r2SCAN+rVV10 predicts that amorphous Si32Al28B20Zn20 oxide (remark: a learned potential made the glass) has a longitudinal speed of sound of 5.41 km/s and a transverse speed of sound of 3.03 km/s.